We ran harmonic transition-state theory on r2SCAN+rVV10//rev-vdW-DF2 on CNH2* → CNH* + H* on the Si-terminated Mo3Si(110) surface (remark: the same calculation in rev-vdW-DF2 missed its lab check on barriers) and found that its 200 °C forward rate constant, log10(k/s⁻¹) is 2.8, its 300 °C forward rate constant, log10(k/s⁻¹) is 4.7, its 400 °C forward rate constant, log10(k/s⁻¹) is 6.0 and its log10 of the backward rate constant in site⁻¹ s⁻¹ at 300 °C and unit coverages is 5.9. We ran harmonic transition-state theory on optB88-vdW//rev-vdW-DF2 on the reaction Ru(Me-amd)2(CO)2* + O* → Ru(CH3NC(CH2)NCH3)(Me-amd)(CO)2* + OH* on Ru(10-11) (Me-amd: N,N'-dimethylacetamidinate) (remark: the same calculation in rev-vdW-DF2 missed its lab check on barriers; the barrier may be too low, as DFT didn't follow the whole path) and found that its log10 of the forward reaction rate per site in s⁻¹ at unit coverages and 200 °C is 1.8, its log10 of the forward reaction rate per site in s⁻¹ at unit coverages and 300 °C is 3.7, its log10 of the forward reaction rate per site in s⁻¹ at unit coverages and 400 °C is 5.1 and its log10 of the backward rate constant in site⁻¹ s⁻¹ at 300 °C and unit coverages is 6.3. When the reaction chain-C6* → CCCCC* + C* on Al/Sc-terminated Al3Sc(111) (chain-C6: a chain of bare carbon atoms) is calculated with harmonic transition-state theory on r2SCAN+rVV10//rev-vdW-DF2 (remark: the same calculation in rev-vdW-DF2 missed its lab check on barriers; the surface itself rearranges), the 200 °C forward rate constant, log10(k/s⁻¹) is -2.2, the 300 °C forward rate constant, log10(k/s⁻¹) is 0.4 and the 400 °C forward rate constant, log10(k/s⁻¹) is 2.2. We ran harmonic transition-state theory on RPBE//rev-vdW-DF2 on the reaction Ir(EtCp)(chd)* + O* → Ir(EtCp)* + cyclo[CH(O)CHCH2CH2CHCH]* on Ir(111) (chd: 1,3-cyclohexadiene) (remark: the path may rise further; only an estimate, as no saddle converged) and found that its log10 of the forward reaction rate per site in s⁻¹ at unit coverages and 200 °C is 0.6, its log10 of the forward reaction rate per site in s⁻¹ at unit coverages and 300 °C is 2.9, its log10 of the forward reaction rate per site in s⁻¹ at unit coverages and 400 °C is 4.6 and its log10 of the backward rate constant in site⁻¹ s⁻¹ at 300 °C and unit coverages is -12.9.